Simulation summary

We ran DFT (PBEsol) on MnPt<sub>7</sub> in I4/mmm, tetragonal and found that its average volume per atom is 14.8 Å³/atom.